tetragonal AgLiCdSiS4 (space group I-4, no. 82) was studied in PBEsol, where its average volume per atom equals 20.9 Å3/atom.
The (110) surface of Pd4Te (space group P-421c) (3.8 Å film) was studied in PET-OMat-S (machine-learned potential), where its surface energy σ equals 1.04 J/m^2.
Within MGGAC, LaFe2Si (space group R3m) is found to have a N(E) within ~0.4 eV of E_F of 0.677 states/eV per atom, a spin polarization near E_F of -33.97 % and a largest on-site spin moment of 2.544 μ_B.
orthorhombic Ru2BC3 (space group Fmm2, no. 42) was studied in r2SCAN (remark: doubtful: the cell and its end members may not have kept one structure), where its energy of mixing ΔE_mix (reference states: RuB2 and RuC2, both in space group Pmmn) equals 86.33 meV/atom.
monoclinic ordered ZrSi0.25Ge1.75 (space group Cm, no. 8) was studied in r2SCAN+SOC, where its N(E) within ~0.4 eV of E_F equals 0.292 states/eV per atom and its energy of mixing ΔE_mix (reference states: ZrSi2 and ZrGe2, both in space group Cmcm) equals 5.874 meV/atom.
The (110) surface of Sc5Co4Ga (space group P4/mmm) (4.4 Å film) was studied in PBEsol, where its N(E) within ~0.2 eV of E_F equals 0.981 states/eV per atom and its largest on-site spin moment equals 0.000 μ_B.
The point defect Ba_La in monoclinic La2Ir2Cu (space group C2/m, no. 12) (1 in every 12 substituted) was studied in vdW-DF2 (remark: doubtful: it includes the strain energy of another functional's geometry), where its substitutional energy equals 1.00 eV.
cubic Mo6GaSi (space group Pm-3, no. 200) was studied in r2SCAN, where its N(E) within ~0.4 eV of E_F equals 0.447 states/eV per atom.
Within SCAN+rVV10, the (110) surface of Au4Al3 (space group I4/mmm) (7.3 Å film) (remark: doubtful) is found to have a N(E) within ~0.2 eV of E_F of 0.324 states/eV per atom.
Within LDA, monoclinic VWGe4(110) surface (space group C2/m, no. 12) (9.1 Å slab) (remark: doubtful: it includes the strain energy of another functional's geometry) is found to have a surface energy σ of 1.93 J/m^2.
Within PBEsol, trigonal CoAg2Cu3(10-10) surface (space group P-3m1, no. 164) (4.6 Å slab) is found to have a N(E) within ~0.2 eV of E_F of 0.673 states/eV per atom, a spin polarization near E_F of -50.82 % and a largest on-site spin moment of 1.752 μ_B.
A neutral Pt-on-Co antisite in ZrCoPt2 (space group I4/mmm) (36-atom cell) was studied in r2SCAN, where its average outward relaxation of the first-neighbor shell around the defect equals 0.028 Å and its largest host-atom relaxation distance equals 0.045 Å.
hexagonal lanthanum scandium oxide (LaScO3) (space group P-6m2, no. 187) was studied in TPSS (remark: doubtful: it includes the strain energy of another functional's geometry), where its enthalpy of formation equals -3.27 eV/atom.
Within PBEsol, the neutral point defect Te_Ti (site 1 of 2) in orthorhombic Ti3NTe (space group Cmcm, no. 63) (30-atom supercell, referenced to the pure elements) is found to have a ΔE_f of 4.75 eV.
Within PET-OMat-S (machine-learned potential), the (10-10) surface of ZnRhF6 (space group R-3) (7.2 Å film) is found to have a surface energy σ of 0.68 J/m^2.
Within PBEsol, the neutral point defect V_Ge (site 1 of 5) in monoclinic ordered Sn0.125Ge0.875 (space group C2/m, no. 12) (Ge-rich limit, 32-atom supercell) is found to have a ΔE_f of 1.78 eV.